orthorhombic NbMo (Cmm2), neutral missing Nb atom (site 1 of 3), calculated in a cell of 24 atoms by r2SCAN => DOS within ~0.4 eV of E$_{F}$ 0.754 states/eV per atom
monoclinic ZrO$_{2}$ (001) surface (P2$_{1}$/c), 5.2-Å-thick slab by PBEsol => E$_{vac}$ − E$_{CBM}$ 3.2 eV [experiment: ZrO2 (phase not stated): electron affinity 2.5 eV]
tetragonal HfC (I4/mmm), ε$_{biaxial}$ = +1%, strain plane (001) by LDA => DOS within ~0.4 eV of E$_{F}$ 0.153 states/eV per atom
orthorhombic CoNi$_{2}$Si$_{6}$ (100) surface (Immm), 7.5-Å-thick slab by r2SCAN => work function Φ 5.0 eV
fluorite-type LaH2 (Fm-3m), (110) surface, 9.9 Å film by LDA (remark: doubtful: it includes the strain energy of another functional's geometry) => surface energy γ 1.0 J/m²
antifluorite K$_{2}$O, F substituting for O, substitution level 1/8 by PBEsol (remark: doubtful) => net magnetic moment of the simulation cell (spin only) 0.107 Bohr magnetons, max. atomic spin moment m$_{s}$ 0.002 Bohr magnetons
trigonal SnSiC$_{2}$ (P3m1), neutral missing Sn atom (site 1 of 3), calculated in a cell of 36 atoms by r2SCAN (remark: doubtful: the moment doesn't fit the electron count, so bands are partly filled on this k-mesh) => theoretical largest spacing between adjacent energy levels near the Fermi level 0.344 eV, theoretical HOMO-LUMO gap 0.000 eV
cubic PdTe$_{2}$ (Pa-3), neutral missing Pd atom, calculated in a cell of 24 atoms by HSE06 => theoretical HOMO-LUMO gap 0.000 eV